{"formula": "activated complex [Ti(N(CH3)2)4·SiH2Cl2]‡ of the gas-phase silylation to Ti(N(CH3)2)3(SiHCl2) + HN(CH3)2", "case": "singlet pathway, elementary step 1 of 2", "xc": "ωB97X-D3(BJ)", "H–N distance (bond formed in the reaction) [Å]": 1.33, "H-N Mayer bond order (bond formed by the reaction)": 0.30}
{"formula": "product complex of the gas-phase protolysis Hf(N(CH3)2)3Cp + HCl → Hf(N(CH3)2)2CpCl + HN(CH3)2", "case": "multiplicity: singlet", "xc": "ωB97X-D3(BJ)", "H–N distance (bond formed in the reaction) [Å]": 1.02, "H-N Mayer bond order (bond formed by the reaction)": 0.94}
{"formula": "RC for the gas-phase protolysis Sb(N(CH3)2)3 + CH3OH → Sb(N(CH3)2)2(CH3O) + HN(CH3)2", "case": "multiplicity: singlet", "xc": "ωB97X-D3(BJ)", "H–N distance (bond formed in the reaction) [Å]": 1.87, "H-N Mayer bond order (bond formed by the reaction)": 0.07}
{"formula": "the transition state of the gas-phase reaction Mo(N(CH3)2)4 + C6H5OH → Mo(OC6H5)(N(CH3)2)3 + HN(CH3)2", "case": "singlet path; second reactant: a molecular model of a phenolic hydroxyl; surface modeled: an oxidised carbon mask, or a resist", "xc": "ωB97X-D3(BJ)", "r(H–N) for the bond being formed [Å]": 1.31, "Mayer bond order of the forming H-N bond": 0.39}
{"formula": "the product complex of the gas-phase protolysis Nb(N(CH3)2)5 + CH3OH → Nb(N(CH3)2)4(CH3O) + HN(CH3)2", "case": "singlet", "xc": "ωB97X-D3(BJ)", "H–N distance (bond formed in the reaction) [Å]": 1.02, "H-N Mayer bond order (bond formed by the reaction)": 0.93}
{"formula": "intermediate of the gas-phase protolysis SiH(N(CH3)2)3 + HI → SiHI(N(CH3)2)2 + HN(CH3)2", "case": "singlet state, with the old Si-N and the new H-N as its only reacting bonds", "xc": "ωB97X-D3(BJ)", "H–N distance (bond formed in the reaction) [Å]": 1.08, "H-N Mayer bond order (bond formed by the reaction)": 0.71}